When C18H12F2O6 (#14) is calculated with r2SCAN+rVV10, the average Bader volume of C is 9.5 Å3, the average Bader volume of H is 5.9 Å3, the average Bader volume of O is 15.0 Å3 and the average Bader volume of F is 16.0 Å3. We ran DFT (r2SCAN) on TmNi4As2 (#136) and found that its average Bader volume of Tm is 14.1 Å3, its average Bader volume of Ni is 11.8 Å3 and its average Bader volume of As is 17.1 Å3. We ran r2SCAN+rVV10 on Tl3Er2YSe6 (#12) and found that its average Bader volume of Tl is 30.2 Å3, its average Bader volume of Er is 15.7 Å3, its average Bader volume of Y is 15.2 Å3 and its average Bader volume of Se is 33.4 Å3. We ran r2SCAN+rVV10 on RbMgRhCl6 (P312) and found that its average Bader volume of Rb is 28.3 Å3, its average Bader volume of Mg is 5.4 Å3, its average Bader volume of Rh is 13.2 Å3 and its average Bader volume of Cl is 29.9 Å3. When Ba2Rh2In3 (C2/m) is calculated with DFT (r2SCAN), the average Bader volume of Ba is 28.4 Å3, the average Bader volume of Rh is 25.5 Å3 and the average Bader volume of In is 25.7 Å3. We ran DFT (r2SCAN) on SrHg2 (#74) and found that its average Bader volume of Sr is 20.6 Å3 and its average Bader volume of Hg is 32.5 Å3. We ran r2SCAN+rVV10 on ZnInAlTe2Se2 (#1) and found that its average Bader volume of Zn is 15.9 Å3, its average Bader volume of In is 22.3 Å3, its average Bader volume of Al is 7.4 Å3, its average Bader volume of Te is 41.8 Å3 and its average Bader volume of Se is 35.0 Å3. When Ba3MnSb2O9 (#15) is calculated with r2SCAN+U, the average Bader volume of Ba is 23.1 Å3, the average Bader volume of Mn is 9.3 Å3, the average Bader volume of Sb is 9.0 Å3 and the average Bader volume of O is 13.9 Å3. When EuMg3Ge3 (#63) is calculated with DFT (r2SCAN), the average Bader volume of Eu is 21.9 Å3, the average Bader volume of Mg is 7.2 Å3 and the average Bader volume of Ge is 37.6 Å3. When NdTl3 (Pm-3m) is calculated with DFT (r2SCAN), the average Bader volume of Nd is 22.3 Å3 and the average Bader volume of Tl is 29.3 Å3. We ran r2SCAN+rVV10 on RbKSn2As2 (#156) and found that its average Bader volume of Rb is 29.6 Å3, its average Bader volume of K is 22.9 Å3, its average Bader volume of Sn is 35.3 Å3 and its average Bader volume of As is 34.4 Å3. When La2ScZn3Ga4 (#115) is calculated with DFT (r2SCAN), the average Bader volume of La is 23.6 Å3, the average Bader volume of Sc is 12.6 Å3, the average Bader volume of Zn is 18.7 Å3 and the average Bader volume of Ga is 22.7 Å3. When RbLiHfSe3 (#63) is calculated with r2SCAN+rVV10, the average Bader volume of Rb is 27.0 Å3, the average Bader volume of Li is 3.2 Å3, the average Bader volume of Hf is 13.5 Å3 and the average Bader volume of Se is 35.6 Å3. When Tm3Pd4Ge4 (Immm) is calculated with DFT (r2SCAN), the average Bader volume of Tm is 15.2 Å3, the average Bader volume of Pd is 19.1 Å3 and the average Bader volume of Ge is 19.3 Å3. When Hf6C2N3 (P-31m) is calculated with DFT (r2SCAN), the average Bader volume of Hf is 13.6 Å3, the average Bader volume of C is 12.5 Å3 and the average Bader volume of N is 12.2 Å3. We ran DFT (r2SCAN) on MnNiZn2 (#225) and found that its average Bader volume of Mn is 11.8 Å3, its average Bader volume of Ni is 13.4 Å3 and its average Bader volume of Zn is 12.8 Å3. We ran r2SCAN+rVV10 on C15H14N2O3 (#15) and found that its average Bader volume of C is 9.7 Å3, its average Bader volume of H is 6.7 Å3, its average Bader volume of O is 16.6 Å3 and its average Bader volume of N is 11.1 Å3. We ran DFT (r2SCAN) on Ag4PdF7 (#1) and found that its average Bader volume of Ag is 17.5 Å3, its average Bader volume of Pd is 14.5 Å3 and its average Bader volume of F is 12.5 Å3. We ran DFT (r2SCAN) on Eu(OH)Cl (#186) and found that its average Bader volume of Eu is 19.9 Å3, its average Bader volume of O is 17.5 Å3, its average Bader volume of H is 2.7 Å3 and its average Bader volume of Cl is 31.8 Å3. We ran r2SCAN+U on Cr2PaSbO8 (#119) and found that its average Bader volume of Cr is 8.7 Å3, its average Bader volume of Pa is 14.9 Å3, its average Bader volume of Sb is 13.8 Å3 and its average Bader volume of O is 14.3 Å3. When LiMnInF6 (#102) is calculated with r2SCAN+U, the average Bader volume of Li is 3.1 Å3, the average Bader volume of Mn is 10.0 Å3, the average Bader volume of In is 11.2 Å3 and the average Bader volume of F is 14.7 Å3. We ran DFT (r2SCAN) on Sc6Se2S3 (#12) and found that its average Bader volume of Sc is 13.8 Å3, its average Bader volume of Se is 29.5 Å3 and its average Bader volume of S is 25.4 Å3. When NaBeSb (P63/mmc) is calculated with DFT (r2SCAN), the average Bader volume of Na is 10.3 Å3, the average Bader volume of Be is 4.3 Å3 and the average Bader volume of Sb is 54.8 Å3. When Rh2Zn6Ga (#12) is calculated with DFT (r2SCAN), the average Bader volume of Rh is 17.5 Å3, the average Bader volume of Zn is 12.8 Å3 and the average Bader volume of Ga is 12.2 Å3. We ran DFT (r2SCAN) on Li3CeSc2Se6 (#12) and found that its average Bader volume of Li is 4.1 Å3, its average Bader volume of Ce is 20.3 Å3, its average Bader volume of Sc is 10.9 Å3 and its average Bader volume of Se is 35.5 Å3. When C14H16N2O2S4 (P21/c) is calculated with r2SCAN+rVV10, the average Bader volume of C is 9.5 Å3, the average Bader volume of H is 5.7 Å3, the average Bader volume of O is 17.9 Å3, the average Bader volume of N is 12.9 Å3 and the average Bader volume of S is 25.3 Å3. We ran DFT (r2SCAN) on BaFeCd2H8 (#164) and found that its average Bader volume of Ba is 26.0 Å3, its average Bader volume of Fe is 10.0 Å3, its average Bader volume of Cd is 16.6 Å3 and its average Bader volume of H is 7.8 Å3. When ZnSbAsO6 (#163) is calculated with DFT (r2SCAN), the average Bader volume of Zn is 9.3 Å3, the average Bader volume of Sb is 8.9 Å3, the average Bader volume of As is 5.8 Å3 and the average Bader volume of O is 12.1 Å3. When K2NaPu3O12 (#166) is calculated with r2SCAN+U, the average Bader volume of K is 21.5 Å3, the average Bader volume of Na is 9.8 Å3, the average Bader volume of Pu is 13.2 Å3 and the average Bader volume of O is 16.4 Å3. When C2H12F6N2O6P2U2 (#2) is calculated with r2SCAN+rVV10, the average Bader volume of N is 11.7 Å3, the average Bader volume of H is 4.7 Å3, the average Bader volume of U is 15.9 Å3, the average Bader volume of C is 7.6 Å3, the average Bader volume of P is 3.7 Å3 and the average Bader volume of O is 15.8 Å3. When Sr2Co3 (#164) is calculated with r2SCAN+rVV10, the average Bader volume of Sr is 31.5 Å3 and the average Bader volume of Co is 18.8 Å3. When VMnRuGe (#216) is calculated with DFT (r2SCAN), the average Bader volume of V is 9.2 Å3, the average Bader volume of Mn is 11.4 Å3, the average Bader volume of Ru is 16.2 Å3 and the average Bader volume of Ge is 13.2 Å3.